Simulation summary

AgCu<sub>2</sub>AsTe<sub>4</sub>(100) surface (space group I-4) by r²SCAN+rVV10 → E<sub>vac</sub> − E<sub>F</sub> 4.84 eV
Cu2InAlSe3S (space group P1) by AMSET without the carriers' screening of phonons (r²SCAN's bands fitted to HSE06's, with spin-orbit coupling) → hole mobility at 600 K (AMSET) 16 cm²/(V s), p-type PF_max (AMSET, 600 K) 21.4 μW/(cm K²), p-type Seebeck coefficient S (10¹⁹ cm⁻³, 600 K, AMSET) 472 μV K⁻¹, p-type zT_max at 600 K for an assumed κ<sub>lat</sub> 0.77, hole drift mobility along the second-best axis at T = 600 K from AMSET 15 cm²/(V s), polar optical phonon scattering rate of holes in the pure crystal at 600 K 105.6 per ps